Computed values

According to rev-vdW-DF2, an ordered monolayer of the sulfonic acid C10H5F17O3S (R-SO3H → RSO3* + ½ H2, R = 1H,1H,2H,2H-perfluorodecyl) on bare Ru(0001) (2.27 molecules per nm², 1 per cell) (remark: this kind of calculation missed its lab check; such changes were mostly too negative) has a work function shift ΔΦ on coating of -0.82 eV.